Simulation summary

At the HSE06 on r²SCAN geometries level, an ordered alloy with Al on 1 of 8 In sites in indium phosphide (InP) in F$\bar{4}$3m (F$\bar{4}$3m In$_{7}$AlP$_{8}$ cell, zero net charge, [111] tensile loading, transverse and shear stresses relaxed) (remark: not checked against measurements; a rough estimate, from a coarse k-mesh; earlier instabilities weren't tested) shows an ideal tensile strength estimated at the r2SCAN peak strain of 13.1 GPa.
At the r2SCAN meta-GGA level, an O atom (bonded to 3 Ga at 1.87 to 1.97 Å) in amorphous In-Ga mixed oxide with a molar In-to-Ga ratio of 1:2 (pristine, quenched model 8) (remark: such values missed their lab check; a learned potential made the glass) shows an electric quadrupole coupling constant C_Q of the O-17 nucleus of 6.48 MHz and an EFG asymmetry parameter η of 0.14.
According to DFT-LDA, Pca2₁ ZrO$_{2}$ with Sr on 6.25% and Nb on 12.5% of the cation sites (0 GPa, Zr$_{26}$Nb$_{4}$Sr$_{2}$O$_{64}$ quasirandom supercell, single configuration) (remark: not checked against measurements) has a K$_{VRH}$ of 211 GPa and a G$_{VRH}$ of 95 GPa.
At the r2SCAN meta-GGA level, barium zirconate (BaZrO$_{3}$) in Pm$\bar{3}$m (cubic perovskite, [111] uniaxial-stress tensile loading, transverse and shear stresses relaxed) shows a relative change in volume ΔV/V$_{0}$ under 1% tensile strain of 0.5 %, a relative change in volume ΔV/V$_{0}$ under 2.5% tensile strain of 1.2 % and a relative change in volume ΔV/V$_{0}$ under 5% tensile strain of 2.4 %.
According to HSE06 on r²SCAN geometries, an O atom (bonded to 2 Ga and 2 Zn at 1.82 to 2.31 Å) in amorphous In-Ga-Zn oxide (In:Ga:Zn = 1:4:1) (defect-free, quenched sample 3) (remark: such values missed their lab check; a learned potential made the glass; the sign means little, as η is near 1) has an electric quadrupole coupling constant C_Q of the O-17 nucleus of -4.50 MHz.
According to DFT-LDA, polar orthorhombic (Pca21) Hf0.5Zr0.5O2 with Ge on 6.25% of the cation sites and Ce on 6.25% of the cation sites (stress-free, one quasi-random Hf14Zr14Ge2Ce2O64 cell, lowest unconstrained path found for polarization reversal in 32 formula units) (remark: not checked against measurements; the path passes a structure below both polar states; its saddle is one of uniform reversal) has a ferroelectric switching barrier of 5.9 meV per formula unit.
According to HSE06//r²SCAN+rVV10, an isolated Os adatom on the bare AlN(10$\bar{1}$0) surface (remark: the same calculation in r2SCAN+rVV10 missed its lab check on barriers; assumes that the spin changes freely along the path; functionals disagree on its spin) has a hopping barrier along the easiest diffusion direction of 0.375 eV and a surface migration energy by the hopping mechanism, second easiest direction of 1.389 eV.
According to transition-state theory with Eckart tunneling on PW6B95-D3(BJ)//ωB97X-D3(BJ), the gas-phase protolysis Pt(CH3)CpF2 + HF → PtCpF3 + CH4 (remark: the same calculation in ωB97M-V missed its lab check on rates) has a log₁₀[k$_{∞}$(100 °C)/(cm³ molec⁻¹ s⁻¹)] of -41.9, a log₁₀[k$_{∞}$(200 °C)/(cm³ molec⁻¹ s⁻¹)] of -35.7, a log₁₀[k$_{∞}$(300 °C)/(cm³ molec⁻¹ s⁻¹)] of -31.7 and a log₁₀[k$_{∞}$(400 °C)/(cm³ molec⁻¹ s⁻¹)] of -28.8.
At the DD-r²SCAN level, the $\mathrm{Sc_{Al}}$ defect in alpha-aluminum oxide in R$\bar{3}$c (spin state with total moment 1 μB for defect charge +1 and 0 μB for defect charge 0) (remark: from an extrapolated curve; such barriers missed their lab check, and real ones can be far lower) shows an E$_{b}$,p (classical, CC diagram, q = 0 before capture) of 0.04 eV and a Marcus barrier for hole capture in charge state 0 of 0.05 eV.
According to HSE06 on r²SCAN+rVV10 geometries, antipolar orthorhombic (Pbca) Hf0.25Zr0.75O2 with Ca on 3.12% of the cation sites and compensating vacancies on 1.56% of the O sites (stress-free, one quasi-random Zr24Hf7CaO63 cell) (remark: not checked against measurements) has a relative energy with respect to the ferroelectric Pca2_1 phase of -7.9 meV per formula unit.
At the r2SCAN meta-GGA level, carbon substituting for oxygen together with added hydrogen near the amorphous Al$_{2}$O$_{3}$/amorphous InGaZn$_{4}$O$_{7}$ interface (distance from interface 1 into the amorphous InGaZn$_{4}$O$_{7}$: 6.6 Å) (remark: one site in one model; includes a wider rearrangement of the stack; an unsure charge correction; not checked against measurements) shows an E$_{bind}$ of H (isolated-atom reference, positive = stable against loss of the atom), same charge +4 with and without the atom of 1.73 eV.
According to r2SCAN meta-GGA, a Ga atom (bonded to 5 O at 1.83 to 2.04 Å) in a-InGaZnO (In:Ga:Zn = 2:3:1) (pristine, quenched model 5) (remark: such values missed their lab check; a learned potential made the glass) has a ⁷¹Ga quadrupolar coupling constant C_Q of -13.2 MHz and an EFG asymmetry parameter η of 0.49.
According to ωB97M-V//ωB97X-D3(BJ), gas-phase abstraction from Hf(CH$_{3}$O)$_{4}$ by NH$_{2}$ to form Hf(CH$_{3}$O)$_{3}$(HCHO) and NH$_{3}$ (remark: this method missed its lab check on activation energies) has an activation enthalpy at 298 K relative to the separated reactants on the doublet surface of -20.1 kJ mol⁻¹.
At the HSE06 hybrid DFT level, the $\mathrm{N_{O}}$–$\mathrm{Mg_{Zr}}$ complex in monoclinic zirconium dioxide in P2$_{1}$/c (lowest-energy configuration for each charge state) (remark: the supercell may bias an open shell's anisotropy; a charge isn't stable at this strain; not checked against measurements) shows a (+2/+1) charge transition level above the VBM at -2% biaxial strain in the (001) plane of 2.247 eV.
At the HSE06 hybrid DFT level, the $\mathrm{Mg_{Si}}$–$\mathrm{Ga_{Si}}$ complex in α-quartz silica (lowest-energy configuration for each charge state) (remark: depends on the cell's size; not checked against measurements) shows a formation energy change ΔE$_{form}$ at the VBM for defect charge -1 and a -1.5% hydrostatic change in cell volume of 108 meV, a formation energy change ΔE$_{form}$ at the VBM for defect charge -1 and a +1.5% hydrostatic change in cell volume of -112 meV, a ΔE$_{form}$ (-2% biaxial strain, (001) plane, q = -1, E$_{F}$ at VBM) of 371 meV, a ΔE$_{form}$ (+2% biaxial strain, (001) plane, q = -1, E$_{F}$ at VBM) of -414 meV, a strain-induced shift in formation energy for the lowest-energy defect orientation, uniaxial stress along [100], -1% strain, q = -1, E$_{F}$ = E$_{VBM}$ of 42 meV and a strain-induced shift in formation energy for the lowest-energy defect orientation, uniaxial stress along [100], +1% strain, q = -1, E$_{F}$ = E$_{VBM}$ of -139 meV.
At the RPBE at r²SCAN's lattice level, the $\mathrm{H_{i}}$–$\mathrm{O_{C}}$ complex in 3C-silicon carbide in F$\bar{4}$3m (3C polytype, charge +1, C2v symmetry, local vibrational mode: the 3rd highest of 3) (remark: may lie within the host's longitudinal optical band) shows an ω$_{harm}$ (90-site cell, 1 k-point) of 1022 cm^-1.
At the PBEsol on r²SCAN geometries level, dissolved Na in Nb$_{4}$N$_{3}$ (niobium nitride) in I4/mmm (element-rich limits at μ$_{i}$ = μ$_{i}$(pure element) or where a vacancy formation energy reaches zero, other compounds neglected) (remark: the same calculation in r2SCAN missed its lab check) shows an activation energy for Nb-vacancy-mediated diffusion at equilibrium under Nb-rich conditions, referenced to the most stable site of 5.74 eV and an activation energy for Nb-vacancy-mediated diffusion at equilibrium under N-rich conditions, referenced to the most stable site of 3.70 eV.
At the rev-vdW-DF2 level, the reaction Ir(MeCp)(cod)* → Ir(MeCp)* + cod* on Ir(211) precovered with 7.7 O per nm² (1.82 nm² cell, cod: 1,5-cyclooctadiene) (remark: this method missed its lab check on clean surfaces' barriers; DFT didn't follow the whole path; it binds differently on the clean surface; the clean surface's value is doubtful) shows a transition-state energy relative to that on the clean surface, both referenced to the gas phase of 2.42 eV.
According to HSE06 hybrid DFT, the $\mathrm{C_{i}}$–$\mathrm{Zn_{Si}}$ complex in diamond cubic silicon (spin state with total moment 1 μB for defect charge +1 and 0 μB for defect charge 0) (remark: it has rearranged away from the named sites; the same atoms are lower as another defect; such values missed their lab check) has a Franck–Condon energy E$_{FC}$ in final charge state +1, from the ground-state geometry of initial charge state 0 of 0.25 eV, a S$_{HR}$ in charge state +1, from the geometry of charge state 0 of 22, an effective mode energy in charge state +1, one-dimensional +1/0 configuration coordinate of 11 meV, a Franck–Condon energy E$_{FC}$ in final charge state 0, from the ground-state geometry of initial charge state +1 of 0.28 eV, a S$_{HR}$ in charge state 0, from the geometry of charge state +1 of 25 and an effective mode energy in charge state 0, one-dimensional +1/0 configuration coordinate of 11 meV.
According to LAK on r²SCAN geometries, a Zn atom (bonded to 4 O; to 5 O without the defect; 2.33 Å from the defect) at an O vacancy holding one H (charge +1; as H on metal; the missing O was bonded to 2 In and 2 Zn; nearest metals Zn at 1.9 Å, In at 2.0 Å, Zn at 2.3 Å, In at 2.4 Å and Zn at 3.3 Å) in amorphous In-Zn mixed oxide with a molar In-to-Zn ratio of 1:2 (remark: such values missed their lab check; a learned potential made the glass) has a ⁶⁷Zn quadrupole coupling constant (C_Q) of 20.4 MHz.
At the r2SCAN meta-GGA level, N trapped at a vacancy of Si in cobalt monosilicide (CoSi) in P2$_{1}$3 (N coordinated by 3 Co) shows a N Bader charge of -0.86 e and a V$_{Bader}$(N) of 9.1 Å³.
According to HSE06//r²SCAN+rVV10, the reaction O(g) → O(surface) on 18.8 O per nm² adsorbed on Ge(100)-(2×1) with both atoms of every dimer singly capped by Cl (1.28 nm² supercell) (remark: r2SCAN+rVV10 missed its lab check on metals; a rebuilt layer, which a real surface needn't reach) has a mean differential reaction energy over the range from zero to this coverage of -5.09 eV.
According to harmonic transition-state theory on RPBE//rev-vdW-DF2, the reaction Ni(acac)2* + H* → Ni(acac)* + Hacac* on Ni/Si-terminated NiSi(111) precovered with 2.6 H per nm² (1.54 nm² cell, Hacac: acetylacetone (enol), acac: acetylacetonate) (remark: the layer rearranges into a higher form than its reference, and a lower one may exist; the barrier may be far too high, as the path may not begin at the reactant's lowest pose; only an estimate, as no saddle converged; may be too fast, as any rise to the separated fragments isn't counted) has a log₁₀(k$_{1}$/s⁻¹), forward step, per site with θ = 1 for each adsorbed reactant, T = 200 °C of -6.7, a log₁₀(k$_{1}$/s⁻¹), forward step, per site with θ = 1 for each adsorbed reactant, T = 300 °C of -3.4 and a log₁₀(k$_{1}$/s⁻¹), forward step, per site with θ = 1 for each adsorbed reactant, T = 400 °C of -1.2.
According to rev-vdW-DF2, the band of the umbrella of CH3 bonded to Si (3 modes per cell) at the reacting site after the step SiMe3(NMe2) → SiMe3* + NMe2* on adsorbate-free InAs(110) (1.6 nm² surface cell) (remark: not checked against measurements; the product may have lower forms) has an infrared intensity per cell for polarization perpendicular to the surface of 8.6 km/mol.
According to r²SCAN+rVV10, the ligand transfer F* + Ga(CH3)3 → CH3* + GaF(CH3)2, which hands CH3 to a top Hf atom (originally bonded to 5 F and 1 O) on amorphous HfO$_{2}$ (6.7 F nm⁻²) (1.19 nm² supercell) (remark: not checked against measurements; one patch of a glass that a learned potential made; the surface is metastable, as it has a lower form) has a binding energy of the reactant on the surface before reaction (negative if bound) of -1.05 eV, an energy change of reaction, separated reactants to products after desorption of 0.94 eV, a ΔE from separated reactants to adsorbed products, prior to desorption of -0.66 eV and an energy of the desorbed gaseous product relative to its adsorbed state of 1.59 eV.
According to PBEsol ΔSCF on r²SCAN+rVV10 geometries, an N atom (bonded to 2 C and Zr, and to Ru of the surface; one of 2 alike) of intact adsorbed ZrCp(NMe2)3 on adsorbate-free Ru (0001) facet (surface coverage 0.99 nm⁻²) (remark: not checked against measurements; partly dissociated, with a bond stretched by over 18%) has a core-level N 1s binding-energy shift (relative to N bonded to 2 C and Zr in gaseous ZrCp(NMe2)3, a mean over 3 such atoms, after adding the adsorbate-free surface's work function) of 0.94 eV.
According to harmonic transition-state theory on RPBE//rev-vdW-DF2, decomposition of SiH$_{3}$N(CH$_{3}$)$_{2}$* to N(CH$_{3}$)$_{2}$* + SiH$_{3}$* on C54-structured TiSi$_{2}$(111) with Si termination and a precoverage of 4.4 CH$_{3}$CH(CH$_{3}$)O/nm² (supercell area of 1.36 nm²) (remark: the surface itself rearranges; the layer rearranges into a lower form than its reference; an adsorbed state may be short-lived; it may split as it lands; the layer has a lower arrangement that the search missed; counts from the reactant's rearranged layer; the top may be too high, as its layer is in a higher form than the reactant's; the search may have missed a lower arrangement of the layer; may be too fast, as any rise to the separated fragments isn't counted; the reactant is unbound in this method, so this means little) has a 200 °C forward rate constant, log10(k/s⁻¹) of -34.3, a 300 °C forward rate constant, log10(k/s⁻¹) of -26.6 and a 400 °C forward rate constant, log10(k/s⁻¹) of -21.3.
According to HISS, the $\mathrm{N_{O}}$ defect in anatase (titanium dioxide) (spin magnetic moments of 1 and 0 μB in charge states +6 and +5, respectively, metastable in charge state +6) (remark: it has rearranged away from the named sites; one charge is never the lowest (negative U); an unsure charge correction; such values missed their lab check) has a Franck–Condon energy E$_{FC}$ in final charge state +6, from the ground-state geometry of initial charge state +5 of 1.47 eV.
At the r²SCAN+rVV10 on rescaled r²SCAN geometries level, Cl trapped at a vacancy of N in Nb2N in P-31m (the lowest of the inequivalent N sites, Cl next to 6 Nb) (remark: not checked against measurements; the lowest interstitial has a host atom off its site, which may take a high barrier to reach; in the undisturbed crystal it would dissolve less, bind to vacancies more strongly and perhaps move faster) shows an interstitial Cl–vacancy binding energy without zero-point correction (positive = attractive) of 2.30 eV and an E$_{b}$(Cl–vacancy) for interstitial Cl (positive = bound, incl. r²SCAN ZPE) of 2.30 eV.
At the r2SCAN meta-GGA level, Ni interstitial in a-As$_{2}$Se$_{3}$ (q = -1, ensemble mean over amorphous models, lowest-energy site in each) (remark: this method missed its lab check; a learned potential made the glass; the guest binds to a flaw of the glass in some cells) shows a nearest-neighbour distance from Ni of 2.27 Å.
According to HSE06-D3(BJ)//r²SCAN+rVV10, the reaction OH* + HCOOH → O2CH* + H2O (surface group's replacement) on hydroxylated bixbyite In2O3(111), with 3.4 bridging OH per nm² (1.78 nm² cell) (remark: not checked against measurements; the product isn't quite the equation's) has an energy change on going from the separated reactants to the separated products of -0.93 eV, an energy of the adsorbed products relative to the separated reactants, before desorption of -1.57 eV and an energy needed to release the adsorbed product into the gas phase of 0.65 eV.
According to HSE06-D3(BJ) on r²SCAN+rVV10 geometries, a bilayer of GaSe-type Ga2SSe (S-Ga-Ga-Se from the bottom) on H-MoTe2 in AbA CaaC stacking (bottom-up stacking notation, uppercase anions, strained into a commensurate 1×1 cell) (remark: not checked against measurements; sensitive to the layer spacing, which this method didn't relax) has an energy relative to AbA BccB stacking of 16.08 meV per unit cell.